## BaMn2V2O8 (R-3)
r²SCAN+U results
VB1–VB2 splitting in the spin channel of the VBM: 0.24 eV

## monoclinic FeIF3 (P21/c)
r²SCAN+U results
VB1–VB2 splitting in the spin channel of the VBM: 0.22 eV

## monoclinic Co3(C2O4)(SeO3)2 (C2/m)
r²SCAN+U results
VB1–VB2 splitting in the spin channel of the VBM: 0.14 eV

## trigonal NaRaCuF6 (P312)
DFT (r2SCAN) results
VB1–VB2 splitting in the spin channel of the VBM: 0.00 eV

## Mg2CrTaN4 (P2/m)
DFT (r2SCAN) results
VB1–VB2 splitting in the spin channel of the VBM: 0.27 eV

## Ba6As2SeS (P21/c)
r²SCAN+rVV10 results
VB1–VB2 splitting in the spin channel of the VBM: 0.03 eV

## monoclinic LaUO2(CN2) (Cm)
DFT (r2SCAN) results
VB1–VB2 splitting in the spin channel of the VBM: 0.01 eV

## tetragonal K3Mn2F7 (I4/mmm)
r²SCAN+U results
VB1–VB2 splitting in the spin channel of the VBM: 0.00 eV